Calculated properties

crystal; system; functional; remark; result
bare (0001)-oriented ruthenium surface; "C atom (bonded to 2 H, O and C; one of 4 alike) of intact adsorbed Hf(OEt)4, surface coverage 0.63 nm⁻²"; PBEsol ΔSCF on r2SCAN+rVV10 geometries; its lab check passed, but had no case like this; C 1s core-level binding energy relative to EF (calibrated against one experimental peak) 285.74 eV
TiO2(101) (anatase, clean surface); "C atom (in C3H7O; bonded to 3 H and C; one of 2 alike) of the adsorbed product of the step Ti(OiPr)4 → Ti(OiPr)3* + OiPr*, surface coverage 0.86 nm⁻²"; HSE06 ΔSCF on r2SCAN+rVV10 geometries; "its lab check passed, but had no case like this; the product may have lower forms"; BE(C 1s) relative to E_vac of the surface prior to adsorption (single-line experimental calibration) 290.22 eV
bare β-Si3N4 (0001) surface; C atom (bonded to 3 H and Al) of intact adsorbed AlMe2(OiPr), surface coverage 0.67 nm⁻²; PBEsol ΔSCF on r2SCAN+rVV10 geometries; "its lab check passed, but had no case like this; the surface is metastable, as it has a lower form; at best metastable, as a reacted form is lower"; BE(C 1s) relative to E_vac of the surface prior to adsorption (single-line experimental calibration) 290.34 eV
bare Si0.5Ge0.5(100) slab with surface dimers buckled in a p(2 × 2) pattern; "C atom (in C6H18N3Sn; bonded to 3 H and N; one of 6 alike) of reacted Sn(NMe2)4 (split into C6H18N3Sn (on Ge and Si) and C2H6N (on Si)), surface coverage 0.82 nm⁻²"; HSE06 ΔSCF on r2SCAN+rVV10 geometries; "its lab check passed, but had no case like this; one random arrangement of the alloy; other products may be lower"; BE(C 1s) relative to E_vac of the surface prior to adsorption (single-line experimental calibration) 290.44 eV
chlorinated α-Al2O3(0001), with 5.1 terminal Cl and 5.1 bridging OH per nm²; "C atom (in C9H21O3Ti; bonded to 3 H and C; one of 6 alike) of the adsorbed product of the step O-H* + Ti(OiPr)4 → O-Ti(OiPr)3* + iPrOH, coverage 0.73 per nm²"; HSE06 ΔSCF on r2SCAN+rVV10 geometries; "its lab check passed, but had no case like this; the product may have lower forms"; BE(C 1s) relative to E_vac of the surface prior to adsorption (single-line experimental calibration) 291.22 eV
a-InGaZnO4 (6.9 OH/nm²); "C atom (in C2H6AlO; bonded to 2 H, C and Al) of the adsorbed product of the step O-AlEt2* + H2O → O-AlEt(OH)* + C2H6 (earlier: AlEt3 monomer binds at O-H and loses Et as C2H6), surface coverage 0.86 nm⁻²"; HSE06 ΔSCF on r2SCAN+rVV10 geometries; "its lab check passed, but had no case like this; one small patch, and a learned potential made the glass; the surface is metastable, as it has a lower form; the product may have lower forms"; BE(C 1s) relative to E_vac of the surface prior to adsorption (single-line experimental calibration) 287.89 eV
bare cubic TaN(100), distorted; "C atom (in C3H9Si; bonded to 3 H and Si; one of 3 alike) of reacted SiMe3(OMe) (split into C3H9Si (on N) and CH3O (on Ta)), coverage 0.65 per nm²"; RPBE ΔSCF on r2SCAN+rVV10 geometries; "its lab check passed, but had no case like this; the thin slab distorts; the surface is metastable, as it has a lower form; the slab is probably too thin, so it may be 0.4 eV off; other products may be lower"; C 1s core-level binding energy relative to EF (calibrated against one experimental peak) 285.06 eV
fluorine-terminated m-HfO2(001) with a bridging F density of 7.6 nm⁻²; "C atom (in C5HF6O2; bonded to 3 F and C; C-F 1.33 to 1.34 Å, C-C 1.54 Å) of reacted hexafluoroacetylacetone (enol) (split into C5HF6O2 (on Hf) and H (on O)), surface coverage 0.95 nm⁻²"; PBEsol ΔSCF on r2SCAN+rVV10 geometries; "its lab check passed, but had no case like this; one of several forms of this termination; the surface is metastable, as it has a lower form; other products may be lower"; BE(C 1s) relative to E_vac of the surface prior to adsorption (single-line experimental calibration) 297.77 eV
α-cristobalite SiO2(101) surface with 4.9 single silanol groups per nm²; "C atom (in C8H17CoN2; bonded to 2 N and C) of the adsorbed product of the step O-H* + Co(iPr-amd)2 → O-Co(iPr-amd)* + HiPr-amd (iPr-amd = N,N'-diisopropylacetamidinato), surface coverage 0.61 nm⁻²"; HSE06 ΔSCF on r2SCAN+rVV10 geometries; "its lab check passed, but had no case like this; the product may have lower forms; less sure, as electrons probably drifted into a level that the hole pulls down"; BE(C 1s) relative to E_vac of the surface prior to adsorption (single-line experimental calibration) 292.23 eV
bixbyite In2O3(111) fluorinated to 3.4 bridge-bonded F atoms nm⁻²; "C atom (in C3H9Si; bonded to 3 H and Si; one of 3 alike) of reacted SiMe3Cl (split into C3H9FSi (with F from the slab, with no bond to the surface) and Cl (on In)), surface coverage 0.56 nm⁻²"; HSE06 ΔSCF on r2SCAN+rVV10 geometries; "its lab check passed, but had no case like this; other products may be lower"; BE(C 1s) relative to E_vac of the surface prior to adsorption (single-line experimental calibration) 289.88 eV
(0001) face of GaN with three quarters of its outermost gallium atoms bound to OH and the remainder to H2O; "C atom (in C5HF6O2, which has no bond to the surface; bonded to H and 2 C) of reacted hexafluoroacetylacetone (enol) (split into C5HF6O2 (with no bond to the surface) and H (on O)), surface coverage 0.95 nm⁻²"; PBEsol ΔSCF on r2SCAN+rVV10 geometries; "its lab check passed, but had no case like this; the slab has an unscreened polarization field; the surface is metastable, as it has a lower form; the slab's own field lowers the top's lines by roughly 0.2 eV against the substrate's; other products may be lower"; BE(C 1s) relative to E_vac of the surface prior to adsorption (single-line experimental calibration) 289.47 eV